Calculated properties

When the reaction O-[C3H9Si]* + ZnEt2 → O-ZnEt* + [C3H9Si]Et (ZnEt2 = diethylzinc) at a full inhibitor layer of (dimethylamino)trimethylsilane (bound by SiMe3(NMe2) + H* → SiC3H9* + C2H7N; 2.5 per nm²), less one molecule per cell, on a-HfO2 with a surface OH coverage of 6.7 per nm² (1.19 nm² periodic slab model) is calculated with optB88-vdW//r²SCAN+rVV10 (remark: not checked against measurements; one patch of a glass that a learned potential made), the saddle-point energy relative to the isolated reactants is 1.22 eV, the surface reaction barrier starting from the adsorbed state is 2.20 eV, the energy change of reaction from isolated reactants to adsorbed products is -0.32 eV and the reaction energy from the separated reactants to the separated products is 0.18 eV. When the reaction CCTBA → Co2(CO)5(C6H10)* + CO* (CCTBA = dicobalt hexacarbonyl tert-butylacetylene) at a full inhibitor layer of butanethiol (bound by BuSH → C4H9S* + ½ H2; 5.7 per nm²) on Ru (0001), bare (1.57 nm² periodic slab model) is calculated with rev-vdW-DF2//r²SCAN+rVV10 (remark: not checked against measurements; a surface atom is drawn up, over an unknown barrier; from a constrained structure, not a true saddle; the inhibitors move aside, over an unknown barrier), the saddle-point energy relative to the isolated reactants is 5.37 eV, the surface reaction barrier starting from the adsorbed state is 5.97 eV and the change in transition-state energy due to the inhibitor (inhibited − uninhibited, most favorable site on each) is 11.29 eV. When the reaction [C4H9S]* + AlH3(NMe3) → [C4H9S]AlH3* + NMe3 (AlH3(NMe3) = trihydrido(trimethylamine)aluminium) at a full inhibitor layer of butanethiol (bound by BuSH → C4H9S* + ½ H2; 6.1 per nm²) on Cu (111), bare (1.48 nm² periodic slab model) is calculated with optB88-vdW//r²SCAN+rVV10 (remark: not checked against measurements; a higher saddle may lie on the way), the saddle-point energy relative to the isolated reactants is 2.10 eV and the surface reaction barrier starting from the adsorbed state is 2.49 eV. When the reaction O-H* + Si(NCO)4 → O-Si(NCO)3* + HNCO at a full inhibitor layer of (dimethylamino)trimethylsilane (bound by SiMe3(NMe2) + H* → SiC3H9* + C2H7N; 0.7 per nm²) on methylated a-SiO2 (SiOCH model) with 2.8 Si-CH3 and 1.4 OH per nm² (1.45 nm² periodic slab model) is calculated with rev-vdW-DF2//r²SCAN+rVV10 (remark: not checked against measurements; one patch of a glass that a learned potential made; the slab may have a lower form), the saddle-point energy relative to the isolated reactants is 1.11 eV, the surface reaction barrier starting from the adsorbed state is 1.76 eV, the change in transition-state energy due to the inhibitor (inhibited − uninhibited, most favorable site on each) is 0.52 eV, the energy change of reaction from isolated reactants to adsorbed products is -0.48 eV and the reaction energy from the separated reactants to the separated products is -0.12 eV. When the reaction InMe3 → InMe2* + Me* (InMe3 = trimethylindium) at a full inhibitor layer of aniline (bound by aniline → C6H6N* + ½ H2; 4.5 per nm²), less one molecule per cell, on bare TiN(100) slab (1.78 nm² periodic slab model) is calculated with r²SCAN+rVV10 (remark: not checked against measurements; its electronic state is in doubt), the saddle-point energy relative to the isolated reactants is -0.09 eV, the surface reaction barrier starting from the adsorbed state is 0.92 eV and the change in transition-state energy due to the inhibitor (inhibited − uninhibited, most favorable site on each) is 0.75 eV. When the reaction [C4H9S]* + MoO2Cl2 → Cl* + [C4H9S]MoO2Cl* at a full inhibitor layer of butanethiol (bound by BuSH → C4H9S* + ½ H2; 6.1 per nm²) on W (110), bare (1.48 nm² periodic slab model) is calculated with optB88-vdW//r²SCAN+rVV10 (remark: not checked against measurements; the top may be a constrained point on the way into the layer), the saddle-point energy relative to the isolated reactants is 1.78 eV. We ran rev-vdW-DF2//r²SCAN+rVV10 on the reaction Ru(EtCp)(NC4H4) → Ru(NC4H4)* + EtCp* (Ru(EtCp)(NC4H4) = (ethylcyclopentadienyl)(pyrrolyl)ruthenium) on bare TaN(100), cubic phase, distorted (1.54 nm² periodic slab model) (remark: r2SCAN+rVV10 missed its lab check on barriers; a higher saddle may lie on the way; a structure isn't fully relaxed; crowded by its periodic images; its electronic state is in doubt; the ideal slab's distortion is peculiar to this cell) and found that its saddle-point energy relative to the isolated reactants is -1.49 eV. We ran rev-vdW-DF2//r²SCAN+rVV10 on the reaction Ru(acac)2(CO)2 → Ru(acac)(CO)2* + acac* (Ru(acac)2(CO)2 = bis(acetylacetonato)dicarbonylruthenium) on Mo (110), bare (1.54 nm² periodic slab model) (remark: r2SCAN+rVV10 missed its lab check on barriers; a higher saddle may lie on the way; a lower path may exist; a structure isn't fully relaxed; an unconfirmed saddle; the saddle may be that of another motion) and found that its saddle-point energy relative to the isolated reactants is -4.84 eV and its largest local barrier along the path, from an on-path minimum is 0.49 eV. When the reaction O-H* + Hf(NMe2)4 → O-Hf(NMe2)3* + HNMe2 (Hf(NMe2)4 = tetrakis(dimethylamido)hafnium) at a full inhibitor layer of (dimethylamino)trimethylsilane (bound by SiMe3(NMe2) + H* → SiC3H9* + C2H7N; 3.3 per nm²), less one molecule per cell, on Si0.5Ge0.5(100) with OH on each dimer's Si and H on its Ge, on alternate sides of the row (1.22 nm² periodic slab model) is calculated with rev-vdW-DF2//r²SCAN+rVV10 (remark: not checked against measurements; from a constrained structure, not a true saddle; one random arrangement of the alloy), the saddle-point energy relative to the isolated reactants is -0.45 eV and the surface reaction barrier starting from the adsorbed state is 0.18 eV. We ran rev-vdW-DF2//r²SCAN+rVV10 on the reaction HfCl4 → HfCl3* + Cl* at a full inhibitor layer of (dimethylamino)trimethylsilane (bound by SiMe3(NMe2) → SiC4H12N* + CH3*; 1.1 per nm²) on bare W-terminated (0001) surface of WC (0.88 nm² periodic slab model) (remark: not checked against measurements) and found that its saddle-point energy relative to the isolated reactants is -1.68 eV, its surface reaction barrier starting from the adsorbed state is 0.09 eV and its energy change of reaction from isolated reactants to adsorbed products is -1.71 eV. We ran HSE06-D3(BJ)//r²SCAN+rVV10 on the reaction O-H* + Ru(tmm)(CO)3 → O-Ru(CO)3(tmm·H)* (Ru(tmm)(CO)3 = tricarbonyl(trimethylenemethane)ruthenium) at a full inhibitor layer of aniline (bound by aniline + OH* → C6H6N* + H2O; 2.7 per nm²), less one molecule per cell, on amorphous MoO3 with 4.1 OH per nm² (a model of molybdenum's native oxide) (1.46 nm² cell) (remark: not checked against measurements; from a constrained structure, not a true saddle; one patch of a glass that a learned potential made) and found that its saddle-point energy relative to the isolated reactants is 0.22 eV, its surface reaction barrier starting from the adsorbed state is 1.32 eV and its change in transition-state energy due to the inhibitor (inhibited − uninhibited, most favorable site on each) is 0.24 eV. When the reaction O-[C3H9Si]* + ZnEt2 → O-ZnEt* + [C3H9Si]Et (ZnEt2 = diethylzinc) at a full inhibitor layer of (dimethylamino)trimethylsilane (bound by SiMe3(NMe2) + H* → SiC3H9* + C2H7N; 2.7 per nm²) on amorphous Al2O3 with 7.2 OH per nm² (1.11 nm² cell) is calculated with ωB97M-V//r²SCAN+rVV10 (remark: not checked against measurements; one patch of a glass that a learned potential made; the slab has a lower form), the saddle-point energy relative to the isolated reactants is 1.14 eV, the surface reaction barrier starting from the adsorbed state is 1.95 eV, the energy change of reaction from isolated reactants to adsorbed products is -0.26 eV and the reaction energy from the separated reactants to the separated products is 0.50 eV. When the reaction RuH(dmpd)* + H2 → RuH2* + Hdmpd on Si(100)-(2×1), with one H on each dimer atom, carrying the product of Si-H* + Ru(dmpd)2 → Si-Ru(dmpd)* + Hdmpd (with further changes of bonds) (1.18 nm² periodic slab model) is calculated with HSE06-D3(BJ)//r²SCAN+rVV10 with a ωB97M-V cluster correction (remark: not checked against measurements; a higher saddle may lie on the way; other bonds change too; the precursor's own reaction is doubtful), the saddle-point energy relative to the isolated reactants is 1.02 eV. When the reaction [C2H3O2]* + CoCp2 → C5H5* + [C2H3O2]Co(C5H5)* (CoCp2 = bis(cyclopentadienyl)cobalt) at a full inhibitor layer of acetic acid (bound by AcOH → C2H3O2* + ½ H2; 6.8 per nm²), less one molecule per cell, on bare Co(0001) (1.47 nm² cell) is calculated with optB88-vdW//r²SCAN+rVV10 (remark: not checked against measurements; an unconfirmed saddle), the saddle-point energy relative to the isolated reactants is 0.91 eV.